clean C54-TiSi2(001), reaction MoCl5 → MoCl4* + Cl* at a full inhibitor layer of ethanol (bound by EtOH → C2H5O* + H*; 5.1 per nm²), less one molecule per cell,, surface cell area 1.57 nm², p = 10 Pa
functional: transition-state theory on optB88-vdW//r2SCAN+rVV10
remark: not checked against measurements; from a constrained structure, not a true saddle; the inhibitors move aside, over an unknown barrier; the slab has a lower form; the top may be a constrained point on the way into the layer; with estimated vibrations
Arrhenius activation energy of the surface reaction starting from the adsorbed state at 400 °C: 1.47 eV
log10[k(400 °C)/s⁻¹] for the adsorbed precursor state reacting: 2.5
log10 of the backward rate constant (s⁻¹) at 400 °C: -1.9
log10 of the reaction probability per impingement at T = 400 °C: -0.1

bare TiN(100), reaction Mo(cht)(CO)3 → Mo(cht)(CO)2* + CO* (and then CO leaves to the gas; Mo(cht)(CO)3 = tricarbonyl(cycloheptatriene)molybdenum) at a full inhibitor layer of bis(dimethylamino)dimethylsilane (bound by SiMe2(NMe2)2 → SiC4H12N* + C2H6N*; 1.1 per nm²), less one molecule per cell,, 1.78 nm² cell, gas at 10 Pa
functional: transition-state theory on r2SCAN+rVV10
remark: not checked against measurements; a spectator ligand has slipped on or left its metal; with estimated vibrations
Arrhenius activation energy of the surface reaction starting from the adsorbed state at 250 °C: 0.71 eV
base-10 logarithm of the Arrhenius A factor for reaction from the adsorbed precursor state in s⁻¹ at 250 °C: 13.1
log10[k(250 °C)/s⁻¹] for the adsorbed precursor state reacting: 6.2
log10 of the backward rate constant (s⁻¹) at 250 °C: 5.0
log10 of the reaction probability per impingement at T = 250 °C: 0.0

Mo (110), bare, reaction MoO2Cl2 → MoOCl2* + O* at a full inhibitor layer of hexanethiol (bound by HexSH → C6H13S* + ½ H2; 5.9 per nm²), less one molecule per cell,, surface cell area 1.54 nm², p = 10 Pa
functional: transition-state theory on optB88-vdW//r2SCAN+rVV10
remark: not checked against measurements; from a constrained structure, not a true saddle; the adsorbed precursor is ionized, so this holds only at about one per cell; the inhibitors move aside, over an unknown barrier; the reference layer relaxed to a lower form; the top may be a constrained point on the way into the layer; with estimated vibrations
Arrhenius activation energy of the surface reaction starting from the adsorbed state at 400 °C: 0.57 eV
log10[k(400 °C)/s⁻¹] for the adsorbed precursor state reacting: 7.9

bare Pnma-NiSi(010) (b < a, c), reaction [C4H9S]* + Ru(tmm)(CO)3 → [C4H9S]Ru(tmm)(CO)2* + CO (Ru(tmm)(CO)3 = tricarbonyl(trimethylenemethane)ruthenium) at a full inhibitor layer of butanethiol (bound by BuSH → C4H9S* + H*; 4.4 per nm²), surface cell area 1.13 nm², p = 10 Pa
functional: transition-state theory on rev-vdW-DF2//r2SCAN+rVV10
remark: not checked against measurements; a higher saddle may lie on the way; from a constrained structure, not a true saddle; the slab has a lower form; with estimated vibrations
Arrhenius activation energy of the surface reaction starting from the adsorbed state at 250 °C: 2.84 eV
log10[k(250 °C)/s⁻¹] for the adsorbed precursor state reacting: -16.5
log10 of the backward rate constant (s⁻¹) at 250 °C: 3.8
log10 of the reaction probability per impingement at T = 250 °C: -30.4

OH-terminated disordered RuO2 layer on Ru(0001) at 3.8 OH/nm², modelling native ruthenium oxide, reaction C6H6N* + H2O → aniline + OH* at a full inhibitor layer of aniline (bound by aniline + OH* → C6H6N* + H2O; 3.8 per nm²), surface cell area 1.57 nm², p = 10 Pa
functional: transition-state theory on optB88-vdW//r2SCAN+rVV10
remark: r2SCAN+rVV10 missed its lab check on layers' densities and losses; a higher saddle may lie on the way; its electronic state is in doubt; one patch of a glass that a learned potential made
Arrhenius activation energy of the surface reaction starting from the adsorbed state at 250 °C: 1.21 eV
log10[k(250 °C)/s⁻¹] for the adsorbed precursor state reacting: 0.8
log10 of the reaction probability per impingement at T = 250 °C: -7.9

hydroxylated rutile SnO2(110) surface, terminal OH density 4.7 nm⁻² and bridging OH density 4.7 nm⁻², reaction O-H* + RuO4 → O-RuO3(OH)*, surface cell area 1.29 nm², p = 10 Pa
functional: transition-state theory on HSE06-D3(BJ)//r2SCAN+rVV10
remark: r2SCAN+rVV10 missed its lab check on sticking probabilities; sensitive to the slab's thickness
Arrhenius activation energy of the surface reaction starting from the adsorbed state at 250 °C: 1.19 eV
log10[k(250 °C)/s⁻¹] for the adsorbed precursor state reacting: -0.5
log10 of the one-way (forward) rate per site in s⁻¹ at 250 °C, with no reverse reaction: -7.7

amorphous HfO2 with 6.7 OH/nm², reaction O-H* + Hf(NMe2)4 → O-Hf(NMe2)3* + HNMe2 (Hf(NMe2)4 = tetrakis(dimethylamido)hafnium) at a full inhibitor layer of bis(dimethylamino)dimethylsilane (bound by SiMe2(NMe2)2 + H* → SiC4H12N* + C2H7N; 1.7 per nm²), surface cell area 1.19 nm², p = 10 Pa
functional: transition-state theory on r2SCAN+rVV10
remark: not checked against measurements; from a constrained structure, not a true saddle; includes a rearrangement of the surface; one patch of a glass that a learned potential made; the top may be a constrained point on the way into the layer; with estimated vibrations
Arrhenius activation energy of the surface reaction starting from the adsorbed state at 250 °C: 0.94 eV
base-10 logarithm of the Arrhenius A factor for reaction from the adsorbed precursor state in s⁻¹ at 250 °C: 8.3
log10[k(250 °C)/s⁻¹] for the adsorbed precursor state reacting: -0.8
log10 of the backward rate constant (s⁻¹) at 250 °C: 2.7
log10 of the reaction probability per impingement at T = 250 °C: -12.2

Pt (111), bare, reaction C5H7O2* + H2 → Hacac + H* at a full inhibitor layer of acetylacetone (enol) (bound by Hacac → C5H7O2* + ½ H2; 2.4 per nm²), surface cell area 1.67 nm², p = 10 Pa
functional: transition-state theory on rev-vdW-DF2//r2SCAN+rVV10
remark: r2SCAN+rVV10 missed its lab check on layers' densities and losses; the saddle may be that of another motion
Arrhenius activation energy of the surface reaction starting from the adsorbed state at 250 °C: 0.38 eV
log10[k(250 °C)/s⁻¹] for the adsorbed precursor state reacting: 6.9
log10 of the backward rate constant (s⁻¹) at 250 °C: 6.1
log10 of the reaction probability per impingement at T = 250 °C: -5.3